Computed values

1. amorphous SiO2 with 4.1 OH per nm², reaction O-H* + HfCl4 → O-HfCl3* + HCl at a full inhibitor layer of 1,2,4-triazole (bound by triazole + OH* → C2H2N3* + H2O; 3.4 per nm²), less one molecule per cell,, 1.45 nm² cell, gas at 10 Pa: transition-state theory on r2SCAN+rVV10 (remark: not checked against measurements; one patch of a glass that a learned potential made; the slab has a lower form; with estimated vibrations) log10[k_des(product) (s⁻¹)] at 250 °C 12.1, log10 of the probability of reaction per gas-surface collision at 250 °C 0.0
2. CrB-type HfAl, (110) top surface, current along [001], single crystal with fully diffuse surfaces: r2SCAN + a Boltzmann size-effect model (remark: not checked against measurements; its bulk resistivity comes from a calculation that missed its lab check) ρ_film (5 nm, 295 K) 51.9 micro-ohm cm, ρ_film (10 nm, 295 K) 44.5 micro-ohm cm, ρ_film (20 nm, 295 K) 40.5 micro-ohm cm
3. V_O near the a-Al2O3/bixbyite-In2O3(001) interface, 5.1 Å into the amorphous Al2O3 from interface 2, total charge 0, reaction: the O vacancy + H2 → 2 H on its cations: HISS (remark: one path at one site in one model; not checked against measurements) formation energy of the final state from the neutral site and gas-phase H2 -1.12 eV
4. distorted cubic TaN(100) without adsorbates, Al atom (bonded to 3 Cl, and to N of the surface) of intact adsorbed AlCl3, coverage 0.65 per nm²: PBEsol ΔSCF on r2SCAN+rVV10 geometries (remark: its lab check passed, but had no case like this; the thin slab distorts; the surface is metastable, as it has a lower form; the slab is probably too thin, so it may be 0.4 eV off; its calibration, in a metal, may not carry over) Al 2p3/2 core-level binding energy (CLBE, Fermi-level reference, aligned to one measured peak) 75.12 eV